The reaction Ge-Se + NH3 → Ge-NH2 + H-Se of one molecule with one Ge-Se bond in non-crystalline GeSe (single typical bond, r = 2.4 Å, nearest neighbors 2 Se + 2 Ge for the attacked Ge and 2 Ge for the leaving Se, θ(Ge–Se–Ge) = 94°) was studied in r2SCAN+rVV10 (remark: barely checked against measurements; a learned potential made the glass; other bonds change too; probably about 0.2 eV too low, to judge by coupled cluster on molecules; a higher saddle may lie on the way), where its transition-state energy (relative to the free gas and the empty glass) equals 1.72 eV and its activation barrier (from the molecule's lowest state beside the bond) equals 1.44 eV. C on As's site next to Si on Al's site in zinc-blende AlAs [F-43m] (charge 0, C3v symmetry, local vibrational mode: the 5th highest of 5 found about its light atoms, in a phonon gap) was studied in r2SCAN (remark: further local modes may be missing), where its share of the mode's kinetic energy (on a nearby As, the lower in share of 2 such) equals 0.05, its share of the mode's kinetic energy (on an As 2.46 Å from the defect's Si, the highest in share of 3 such) equals 0.04, its share of the mode's kinetic energy (on an As 2.46 Å from the defect's Si, the 2nd highest in share of 3 such) equals 0.04, its share of the mode's kinetic energy (on an As 2.46 Å from the defect's Si, the 3rd highest in share of 3 such) equals 0.04 and its angle of the motion from a ⟨111⟩ direction (for the defect's Si) equals 1 degrees. Within r2SCAN ΔSCF on r2SCAN+rVV10 geometries, a surface Mo atom (bonded to 10 Mo, and to W of the adsorbate; level with the adsorbate-free surface's top heavy atom) beside reacted W(NtBu)2(NMe2)2 (split into C10H24N3W (on Mo) and C2H6N (on Mo)) on clean Mo(110) surface (at a coverage of 0.65/nm²) (remark: its lab check passed, but had no case like this; other products may be lower) is found to have a core-level Mo 3d5/2 binding energy (from the Fermi level, calibrated to one measured line) of 227.59 eV, a core-level Mo 3d5/2 binding-energy shift (relative to the substrate's own line) of -0.30 eV, an initial-state part of the Mo 3d5/2 shift (relative to the substrate's own line) of -0.33 eV and a final-state (screening) part of the Mo 3d5/2 shift (relative to the substrate's own line) of 0.03 eV. Within PBE0-D3(BJ)/SMD//B3LYP-D4, the aqueous cleavage of the Sn-O bond of Sn(OH)3-OZn(OH)(H2O)2 (a cluster model of an oxide of In, Ga, Zn or Sn, such as IGZO or ITO) by acid hydrolysis with H3O⁺ (hydrolysis reaction, 3 additional explicit waters, etchant concentration 1 mol/L) (remark: this method missed its lab check; includes the metal's uptake of water; the metal may hold too few waters; forms with a further bridge, which can be much lower, were left out) is found to have a Gibbs energy of the reactant complex relative to the separated reactants (25 °C) of -116.6 kJ/mol, a Gibbs energy of the transition state relative to the separated reactants (Sn-O breaks and H transfer, 25 °C) of -72.6 kJ/mol and a Gibbs energy of the product complex relative to the separated reactants (25 °C) of -99.1 kJ/mol. the reaction Ru(acac)2(CO)2(g) + 10/3 O3(g) → Ru(s) + 4 CO2(g) + 8 CO(g) + 7 H2(g) (acac: acetylacetonate) was studied in r2SCAN+rVV10//rev-vdW-DF2 (remark: this method missed its lab check, putting depositions too far uphill), where its electronic reaction energy equals -13.19 eV, its reaction free energy with each gas at 1 bar (200 °C) equals -24.70 eV, its reaction free energy with each gas at 1 bar (300 °C) equals -26.73 eV and its reaction free energy with each gas at 1 bar (400 °C) equals -28.76 eV. Within r2SCAN+rVV10 on r2SCAN geometries, decohesion between adjacent (0001) planes in Hf (hafnium) [P6$_{3}$/mmc] (cut across the 2.52 Å interlayer gap) (remark: not checked against measurements; r2SCAN probably overstates the clean faces' magnetism) is found to have a relaxed work of separation (both faces together, in the 1×1 cell) of 4.28 J/m², a rigid work of separation (both faces together, unrelaxed) of 4.47 J/m² and a peak traction (in rigid separation, estimated at r2SCAN's peak opening) of 22.5 GPa. Within HSE06, a Bi$_{Si}$ center in low quartz (silica) (charge 0, spin 1/2, about C1 symmetry, nucleus: O with 1 Si at 1.62 Å and 1 Bi at 2.11 Å, with the most spin) is found to have an isotropic ¹⁷O hyperfine coupling a of -77.6 MHz, an axial ¹⁷O hyperfine coupling b (A∥ = a + 2b) of -52.2 MHz, a net spin on the atom (in its Voronoi cell) of 0.299 electrons, a net s spin on the atom (in its PAW sphere) of 0.011 electrons and a net p spin on the atom (in its PAW sphere) of 0.266 electrons. Within rev-vdW-DF2, the surface step Al(CH$_{3}$)$_{3}$(ads) → Al(CH$_{3}$)$_{2}$(ads) + CH$_{3}$(ads) on Al/Rh-terminated RhAl(110) with a preadsorbed F coverage of 11.9 nm⁻² (slab cell with a surface area of 1.01 nm²) (remark: this method missed its lab check on clean surfaces' barriers; the layer has a lower arrangement that the search missed; the saddle has no imaginary mode on a rigid slab; the surface itself rearranges; counts from the reactant's rearranged layer; may include a further rebuilding of the surface; it binds differently on the clean surface; the clean surface's value is doubtful) is found to have an energy of the transition state less that on the clean surface, both relative to the gas of -0.39 eV. Within HISS, a nearest-neighbor C$_{i}$–Pt$_{Si}$ pair in Si (silicon) (net magnetization 1 μB (q = +1), 0 μB (q = 0), metastable geometry for q = 0) (remark: the same atoms are lower as another defect; a lower electronic state was found; such values missed their lab check) is found to have a relaxation energy (charge +1, from the geometry of charge 0) of 0.12 eV, a Huang Rhys factor (charge +1, from the geometry of charge 0) of 4.3, an effective phonon energy (charge +1, along the +1/0 configuration coordinate) of 27 meV, a relaxation energy (charge 0, from the geometry of charge +1) of 0.12 eV, a Huang Rhys factor (charge 0, from the geometry of charge +1) of 4.1 and an effective phonon energy (charge 0, along the +1/0 configuration coordinate) of 28 meV. Within PBEsol, Ti diffusion along the Cu(111)/Ta-terminated WC-type TaN(0001) coincidence interface (4:3 coincidence cell, rotation angle 30°, TaN strained by -0.6% and -0.6%) (remark: the same calculation in r2SCAN missed its lab check; an idealized interface) is found to have a migration barrier of the pair of substitutional Ti and a vacancy on Cu sites (along [-101]) of 0.72 eV and a migration barrier of the pair of substitutional Ti and a vacancy on Cu sites (along [1-21]) of 0.72 eV. A nearest-neighbor Ga$_{Sn}$–Al$_{Sn}$ pair in rutile tin dioxide (charge -1, spin 1/2, about Cs symmetry, nucleus: Al with 6 O at 1.87 to 2.09 Å, part of the defect, 2.09 Å from the atom with the most spin) was studied in DD-PBE0 on HSE06 geometries, where its quadrupole coupling eQVzz/h of ²⁷Al equals -3.24 MHz and its net spin on the atom (in its Voronoi cell) equals -0.007 electrons. A nearest-neighbor H$_{i}$–Y$_{Zr}$ pair in HfZrO$_{4}$ (HZO) [Pc] (polar orthorhombic phase, Hf and Zr in alternate (001) planes, charge -1, spin 1/2, about C1 symmetry, nucleus: Hf with 7 O at 2.04 to 2.28 Å and 1 H at 2.40 Å, 3.38 Å from the atom with the most spin) was studied in HSE06 (remark: hardly checked against measurements for such a metal; this charge is never the stable one; the isotropic part lacks core polarization), where its isotropic ¹⁷⁷Hf hyperfine coupling a equals -9.23 MHz and its axial ¹⁷⁷Hf hyperfine coupling b (A∥ = a + 2b) equals 0.87 MHz. a Ge vacancy near the interface of coherently strained Si$_{0.5}$Ge$_{0.5}$ on a Si(001) substrate (2.1 Å deep in Si$_{0.5}$Ge$_{0.5}$, measured from interface 1, 4-fold coordinated by Si) was studied in HSE06 (remark: one site in one model; a nearby site is lower; a lower state of another sort isn't counted; not converged with the cell's size; this method missed its lab check), where its effective correlation energy U (charge -1) equals 0.00 eV. Within RPBE//r2SCAN+rVV10, the removal of one surface atom as Ir(g) on initially unpassivated iridium (111) surface with oxygen adsorbed to an areal density of 5.2 atoms/nm² (0.76 nm² slab cell) (remark: not checked against measurements; an upper bound) is found to have a removal energy (at the easiest site found, with any ligands taken from the surface) of 7.18 eV. Within rev-vdW-DF2, an adlayer of ZrCp on Al-terminated D023-ZrAl3(110) (2.45 nm² cell) (remark: not checked against measurements; a forced packing, past saturation) is found to have a mean formation energy per adsorbate (4.9 per nm², against Zr(s), CH4(g) and H2(g)) of 4.57 eV. A Sb$_{Ga}$ center in Al1 Ga3 P4 [P$\bar{4}$3m] (ordered phase of the alloy) was studied in r2SCAN, where its unpaired electrons (charge +2) equals 0.0, its unpaired electrons (charge +1) equals 1, its unpaired electrons (charge 0) equals 0.0 and its local moment on the Sb atom (charge +1, in its PAW sphere) equals 0.09 μB. Within r2SCAN, hydrogen-occupied oxygen vacancy (one H) in a-In-Sn-Zn-O, metal atomic ratio In:Sn:Zn = 1:1:1 (H attached to In (1.88 Å) and a second In (1.91 Å), 2.55 Å from the closest O, charge state q = +1) (remark: a learned potential made the glass; this method's wavenumbers just missed their lab check) is found to have a highest harmonic wavenumber of H of 1469 cm-1 and a Bader charge of H of -0.44 e. An O atom (bonded to 2 In and 2 Zn; 2.87 Å from the defect) at an O vacancy (charge +2; the missing O was bonded to 2 In and 2 Zn; nearest metals In at 2.1 Å, Zn at 2.2 Å, In at 2.6 Å, Zn at 2.8 Å and In at 3.4 Å) in a-In–Ga–Zn–O with cation ratio In:Ga:Zn = 5:1:3 was studied in HSE06 on r2SCAN geometries (remark: such values missed their lab check; a learned potential made the glass; the sign means little, as η is near 1), where its quadrupole coupling C_Q of ¹⁷O equals 2.51 MHz. Within optB88-vdW//rev-vdW-DF2, CHNH$_{2}$ adsorbate on Al/Cu-terminated θ-phase CuAl$_{2}$(101) (remark: the same calculation in rev-vdW-DF2 missed its lab check) is found to have a formation energy (against CH4(g), NH3(g) and H2(g)) of 1.29 eV. Within ωB97M-V/SMD//B3LYP-D4, OH⁻ attack on the Ge-Ge bond of Ge(OGeH$_{3}$)(GeH$_{3}$)$_{2}$-GeH$_{3}$ in aqueous solution (cluster model of native-oxide-covered germanium) (1 M etchant, +3 explicit H2O, direct reaction, no adduct formed) (remark: this method missed its lab check) is found to have a Gibbs energy of the reactant complex relative to the separated reactants (25 °C) of 29.9 kJ/mol, a Gibbs energy of the second transition state relative to the separated reactants (H transfer, 25 °C) of 82.7 kJ/mol and a Gibbs energy of the product complex relative to the separated reactants (25 °C) of 17.8 kJ/mol. Within PBEsol on HSE06 geometries, a nearest-neighbor Sn$_{Hf}$–Ba$_{Hf}$ pair in monoclinic hafnium oxide [P2$_{1}$/c] (charge -1, spin 1/2, about C1 symmetry, nucleus: O with 1 Sn at 1.99 Å, 1 O at 2.04 Å, 2 Hf at 2.08 to 2.85 Å and 1 Ba at 2.48 Å, 2.04 Å from the atom with the most spin) is found to have an isotropic ¹⁷O hyperfine coupling a of -51.3 MHz, an axial ¹⁷O hyperfine coupling b (A∥ = a + 2b) of -65.5 MHz, a quadrupole coupling eQVzz/h of ¹⁷O of 5.44 MHz and a net spin on the atom (in its Voronoi cell) of 0.404 electrons. Within ωB97M-V/SMD//B3LYP-D4, the aqueous cleavage of the Si-N bond of Si(SiH3)2(NH2)-NHSiH3 (a cluster model of silicon-rich nitride) by water (microsolvated by 3 additional waters, in pure water, associative channel) (remark: this method missed its lab check; ωB97M-V's Si-N barriers are far below those from measured etch rates) is found to have a gas-phase electronic part of the Gibbs energy barrier at 25 °C of 57.5 kJ/mol, a continuum solvation part of the Gibbs energy barrier at 25 °C of -26.9 kJ/mol, a zero-point part of the Gibbs energy barrier at 25 °C of -0.3 kJ/mol, a thermal enthalpy part of the Gibbs energy barrier at 25 °C of -2.5 kJ/mol and an entropic (-TΔS) part of the Gibbs energy barrier at 25 °C of 50.0 kJ/mol. Within r2SCAN on HSE06 geometries, N on O's site next to a vacancy of Al in theta-Al2O3 [C2/m] (charge +1, spin 1/2, on the Al site with 4 O at a mean 1.77 Å and the O site with 3 Al at a mean 1.83 Å, about C1 symmetry) is found to have a net spin on all the Al atoms of 0.03 electrons, a net spin on all the N atoms of 0.72 electrons and a net spin on all the O atoms of 0.25 electrons. An In atom (bonded to 6 O; 3.52 Å from the defect) at interstitial H (charge +1; as a hydroxyl; nearest metals Ga at 2.5 Å, Ga at 2.5 Å, Ga at 3.3 Å, Zn at 3.4 Å and Ga at 3.5 Å) in a-In–Ga–Zn–O with cation ratio In:Ga:Zn = 1:3:2 was studied in HSE06 on r2SCAN geometries (remark: such values missed their lab check, which had only other elements; a learned potential made the glass), where its quadrupole coupling C_Q of ¹¹⁵In equals 395 MHz. the aqueous Si-Si cleavage reaction between HF and the Si(OH)$_{3}$-SiH$_{2}$F cluster model of silicon (3 extra explicit H2O, [etchant] = 1 M, associative pathway) was studied in ωB97M-V/SMD//B3LYP-D4 (remark: this method missed its lab check), where its gas-phase electronic part of the Gibbs energy barrier at 25 °C equals 10.2 kJ/mol, its continuum solvation part of the Gibbs energy barrier at 25 °C equals -4.2 kJ/mol, its zero-point part of the Gibbs energy barrier at 25 °C equals 13.7 kJ/mol, its thermal enthalpy part of the Gibbs energy barrier at 25 °C equals -3.2 kJ/mol and its entropic (-TΔS) part of the Gibbs energy barrier at 25 °C equals 57.6 kJ/mol. water attack on cluster-modeled Sc$_{2}$O$_{3}$ (Sc(OH)F(H$_{2}$O)-OSc(OH)$_{2}$(H$_{2}$O)) with Sc-O bond rupture in aqueous solution (hydrolysis pathway, in pure water, 3 extra water molecules treated explicitly) was studied in ωB97M-V/SMD//B3LYP-D4 (remark: this method missed its lab check; the metal has fewer neighbors than in many solids, so may react far more easily than its film; the metal may hold too few waters; ωB97M-V's barriers on metals are below measured ones; forms with a further bridge, which can be much lower, were left out), where its gas-phase electronic part of the Gibbs energy barrier at 25 °C equals 40.7 kJ/mol, its continuum solvation part of the Gibbs energy barrier at 25 °C equals 0.4 kJ/mol, its zero-point part of the Gibbs energy barrier at 25 °C equals -1.3 kJ/mol, its thermal enthalpy part of the Gibbs energy barrier at 25 °C equals -4.6 kJ/mol and its entropic (-TΔS) part of the Gibbs energy barrier at 25 °C equals 8.6 kJ/mol. A C$_{i}$ center in V$_{2}$N (divanadium nitride) [P$\bar{3}$1m] (p(CH$_{4}$) = p(H$_{2}$) = 1 bar, assuming no compound formation) was studied in r2SCAN+rVV10 on rescaled r2SCAN geometries (remark: not checked against measurements; the lowest interstitial has a host atom off its site, which may take a high barrier to reach; in the undisturbed crystal it would dissolve less, bind to vacancies more strongly and perhaps move faster), where its log10 of the solubility in C atoms per host atom (100 °C) equals -4.8. Within r2SCAN+rVV10, a wurtzite GaN (10$\bar{1}$0) slab model (space group P63mc, 6 cation layers, no substrate) (2×1 cell, bare, 1 Al_Ga per 33 Å² cell, dopants in the outermost cation layer) (remark: not checked against measurements) is found to have a solution energy (taking up wurtzite AlN and giving off wurtzite GaN) of -0.069 eV per Al and a change on doping in the vacuum-level step (face near the dopants minus far face) of -0.10 eV. Si at Ti's lattice site in an m-HfO$_{2}$(010) stack between TiN(001) electrodes, excess O 7.5 nm⁻² (electrode termination layer at interface 1, bonded to 5 N and 1 O atoms, sheet density 9.4×10¹³/cm²) was studied in r2SCAN (remark: one site in one model; not checked against measurements), where its formation energy at the electrode's Fermi level (against Si and hcp Ti) equals 2.86 eV. An O atom (bonded to 2 In and 1 Ga at 1.85 to 2.14 Å) in a-In–Ga–Zn–O with cation ratio In:Ga:Zn = 2:3:1 (pristine structure from quench run 4) was studied in r2SCAN (remark: such values missed their lab check; a learned potential made the glass), where its quadrupole coupling C_Q of ¹⁷O equals 4.71 MHz and its field-gradient asymmetry η equals 0.16. A surface P atom (bonded to 2 In, and to O of the adsorbate; 1.3 Å above the adsorbate-free surface's top heavy atom) beside intact adsorbed O2 on pristine InP (110) facet (at a coverage of 0.68/nm²) was studied in r2SCAN+rVV10 (remark: a bond of the surface opens), where its bond length P-In equals 2.59 Å and its bond length P-O (to the adsorbate) equals 1.68 Å. Within r2SCAN, Ti at the coincidence interface of Ru(0001) with N-terminated WC-type TaN(0001) (most stable site, one solute atom per 1.01 nm², matched at 16:13 surface cells, rotated by 13.9°, TaN strained by 2.2% and 2.2%) (remark: an idealized interface, with no sites tried inside the TaN) is found to have a shortest Ti-N distance from the solute of 2.02 Å, a shortest Ti-Ru distance from the solute of 2.64 Å, a Bader charge of the Ti solute of 1.66 e and a Voronoi volume of the Ti solute of 12.4 Å³.